Simulation summary

compound, space group, case, method, remark, result
SrAuO2, C2/m, -, DFT (r2SCAN), -, formation energy from the elements -1.72 eV atom⁻¹
Pd3In, Pm-3m, -, DFT (PBEsol), -, elastic stiffness constant C44 77.31 GPa; Poisson's ratio (Voigt–Reuss–Hill average) 0.371; longitudinal sound speed in the polycrystalline material 4.549 km s⁻¹; S-wave velocity of the polycrystalline material 2.058 km s⁻¹; θD from the mean sound velocity 276.2 K
Li9Bi2Sb, Immm, -, DFT (PBEsol), doubtful, electron effective mass m* 0.36 m₀
NbIr2Cu, P4/mmm, -, MS2, doubtful: it includes the strain energy of another functional's geometry, formation energy from the elements -0.34 eV atom⁻¹
Cd3ZnSeTe3, R3m, -1.5% biaxial strain in the (10-10) plane, hybrid DFT (HSE06), -, atomic volume 31.6 A^3/atom
Sr2CaAl3, P4/mmm, -, DFT (PBEsol), -, atomic volume 27.8 A^3/atom
CoNi3Mn2, P3m1, -, MACE-MPA-0 (machine-learned potential), -, elastic stiffness constant C44 72.49 GPa; Poisson's ratio (Voigt–Reuss–Hill average) 0.294; longitudinal sound speed in the polycrystalline material 5.752 km s⁻¹; S-wave velocity of the polycrystalline material 3.107 km s⁻¹; θD from the mean sound velocity 462.4 K
TaVGa, Imma, -, DFT (PBEsol), -, DOS near EF (about ±0.2 eV) 0.733 states/eV per atom
ordered In0.5Al0.5Sb, R3m, -, AM05, doubtful: it includes the strain energy of another functional's geometry, relative energy vs. the P-4m2 polymorph 5.36 meV per atom
LaRh2Zn4, I4/mmm, on the lattice of LaRh2Cu4, hybrid DFT (HSE06), -, DOS near EF (about ±0.2 eV) 0.324 states/eV per atom
HfZrNbTe6, P3m1, +1.6% biaxial strain in the (0001) plane, r2SCAN+rVV10, -, atomic volume 30.1 A^3/atom
MgC2, P42/mnm, "+1.6% biaxial strain in the (110) plane, other dimensions held", hybrid DFT (HSE06), -, calculated minimum direct band gap 4.134 eV